Simulation summary

the study of a defect (r2SCAN, against HSE06's band edges) predicts that an interstitial copper atom (Cu_i) in O5Sc2Si (space group P21/c) has a defect formation energy at mid-gap under the most favorable growth conditions of 2.70 eV and a formation energy of interstitial Cu at mid-gap, referenced to elemental Cu of 2.70 eV.
DD-r2SCANH with spin-orbit coupling predicts that BaCa3Mg8N8 (space group P-3m1) has a calculated band gap E_g of 3.60 eV.
r2SCAN+U gives FHMgO11Si4V2 (space group P1) a largest atomic magnetic moment of 2.22 Bohr magnetons, a magnetization of 0.00 T and a ferromagnetic stabilization energy relative to the lowest competing magnetic order of -112 meV per magnetic atom.
r²SCAN gives body-centered cubic Ag3O4P a density of 6.37 g/cm³ and a signed distance to the hull of all other phases (positive above) of 14 meV/atom. Experimentally, it has a density of 6.37 g/cm³ (cubic, 298 K).
r²SCAN predicts that Au4C6Ta3Ti6 (space group R3m) has a magnetic moment per atom of 0.00 Bohr magnetons per atom.
r2SCAN+rVV10 gives the (010) surface of Ti2VFe6AlSi2 (space group Immm) an ionisation energy I at the semilocal level of 4.54 eV and a semi-local DFT electron affinity (EA) of 3.93 eV.
r²SCAN gives GeSrZn (space group P63/mmc) a mean atomic volume of 24.6 Å³ per atom.
PBEsol predicts that GaSm2Tc3 (space group P63/mmc) has a density of 10.04 g/cm³ and a DOS(E_F) of 0.69 per eV per atom.
r2SCAN+rVV10 predicts that a (010) slab of BiF2InO2 (space group P2/c) has an ionisation energy of 7.93 eV.
r2SCAN+rVV10 predicts that BaHf4Lu2S12 (space group Cmcm) has a heat of formation of -2.03 eV per atom.
r²SCAN gives a (001) slab of AuBi3Pd (space group Pm) (slab: large) an adsorption energy E_ads of H at the r2SCAN level of 0.25 eV, a r²SCAN adsorption energy of CO of -0.77 eV and an E_ads(H) − E_ads(CO) (r²SCAN) of 1.02 eV.
r2SCAN+rVV10 gives Bi10EuGe12HfTe36 (space group C2) a bulk modulus B of 23 GPa.
r²SCAN gives a (010) slab of InNd2Ni2 (space group Cmmm) (no spin) a vacuum work function of 4.13 eV.
r²SCAN predicts that AlB2Mo2 (space group I-4m2) has a bulk modulus B of 256 GPa.
r2SCAN0 predicts that KCa23BiZr3O32 (space group Amm2) has a mean atomic volume of 14.6 Å³ per atom.
a learned potential, on a structure that the potential relaxed and DFT didn't predicts that Pr3Ni3Sb4 (space group I-43d) has a volume after relaxation with a machine-learning interatomic potential instead of DFT of 21.82 Å³ per atom, a formation energy from a machine-learning potential on its own relaxed structure without DFT relaxation of -0.914 eV per atom and a MLP-predicted formation energy with respect to competing phases for a structure relaxed by the MLP only, without DFT of 16 meV/atom.
r²SCAN predicts that a (110) slab of Al6Ca5O24V4 (space group C2) (remark: perhaps lowered by a distortion) has a γ_surf of 0.85 J/m^2.
r²SCAN predicts that Tl3W2O8 (space group R-3m) has a magnetic moment per atom of 0.00 Bohr magnetons per atom.
r2SCAN+U+rVV10, with faces that a learned potential relaxed and DFT didn't predicts that F8Mo9O23 (space group P1) has a nanoparticle formation energy ΔE_f at a size of 5 nm, using slab models relaxed only with a machine-learned interatomic potential of -1.984 eV per atom.
HSEsol predicts that Ca2Se4Si (space group Pnma) has a magnetic moment per atom of 0.00 Bohr magnetons per atom.
r²SCAN gives the (010) surface of La2MnHfO6 (space group P21/c) (remark: on (010), next to La and O) a dissociative adsorption barrier of gas-phase H2 (r2SCAN) of 0.38 eV and a transition-state energy E_TS for dissociative adsorption of H2 (r²SCAN) of 0.38 eV.
r²SCAN predicts that Hf8Zr8C12F9 (space group P-3m1) has a density of 8.61 g/cm³, an atomisation energy per atom of 7.21 eV per atom and a DOS(E_F) of 0.124 per eV per atom.
r2SCAN+rVV10 gives a (311) slab of Hf2LiS4 (space group Fd-3m) a γ_surf of 0.91 J/m^2.
r2SCAN+rVV10 predicts that AgAu2In3O6 (space group C2/m) has a calculated band gap E_g of 0.64 eV.